Simulation summary

Formula & Symmetry & Functional & Remark & Result & experimental value \\
\hline
Fe5Al & C2/m & r2SCAN & - & maximum atomic magnetic moment μ$_{max}$ 2.72 μB; magnetisation μ$_{0M}$ 2.01 T; magnitude of the spin polarisation P at the Fermi energy 20 %; E(lowest non-FM order) − E(FM) 129 meV per magnetic atom & - \\
monoclinic MnCo$_2$N & C2 & r2SCAN & the magnetic order is undecided & magnetic moment 1.4 μB/atom & - \\
cubic Ni$_3$CdB & Pm$\bar{3}$m & r2SCAN & - & theoretical density 8.60 g cm⁻³; signed distance to the hull of all other phases (positive above) 95 meV/atom; atomisation energy per atom 4.34 eV atom⁻¹; DOS at the Fermi level 0.81 per eV per atom & - \\
RbKPtC2 & P3m1 & r2SCAN+rVV10 & - & shear modulus G 19 GPa; Young's modulus 49 GPa & - \\
orthorhombic Li$_4$MgNiSn$_2$ & Pmm2 & r2SCAN & - & formation energy -0.3 eV atom⁻¹ & - \\
tetragonal CaZn(CO$_3$)$_2$ & I$\bar{4}$2d & r2SCAN & - & theoretical density 3.29 g cm⁻³; signed distance to the hull of all other phases (positive above) 58 meV/atom; atomisation energy per atom 5.53 eV atom⁻¹ & CaZn(CO3)2 (minrecordite, R-3): density 3.45 g/cm³ (given as specific gravity) \\
triclinic Cl$_4$O$_7$ & P1 & r2SCAN+D4 & - & magnetic moment 0.0 μB/atom & - \\
tetragonal K$_3$CuO$_2$ & P4$_2$/mnm & r2SCAN & - & formation energy -1.2 eV atom⁻¹ & - \\